* gas-phase reaction AsMe2(OSiMe3) → AsMe2 + OSiMe3: a collision-limit estimate on CCSD(T)//PBE0-D3(BJ) (remark: not checked against measurements) log10 k_∞ (s⁻¹), upper bound, 200 °C -21.8, log10 k_∞ (s⁻¹), upper bound, 300 °C -14.6, log10 k_∞ (s⁻¹), upper bound, 400 °C -9.6
* elementary reaction Ru(CH3CH(CH2)CH3)F4* → RuF4* + CH3CH(CH2)CH3* on the Al termination of RuAl(100): rev-vdW-DF2 (remark: this method puts whole depositions too far uphill) Δ_rE for separately adsorbed species -0.30 eV
* gas-phase reaction SbH2(NHtBu) → SbH2(NH2) + Me2C=CH2: ωB97M-V//PBE0-D3(BJ) (remark: not checked against measurements) one-step enthalpic barrier at 298 K 280.2 kJ/mol, one-step free-energy barrier, ΔG‡, at T = 298 K and p = 1 bar 278 kJ/mol, one-step free-energy barrier, ΔG‡, at T = 500 K and p = 1 bar 277 kJ/mol, one-step free-energy barrier, ΔG‡, at T = 700 K and p = 1 bar 277 kJ/mol
* BHF2 adsorbed on Mo(110): detailed balance with unit sticking on rev-vdW-DF2 (remark: this method missed its lab check on binding energies) log10 k_des (s⁻¹) at 200 °C 4.7, log10 k_des (s⁻¹) at 300 °C 6.8, log10 k_des (s⁻¹) at 400 °C 8.2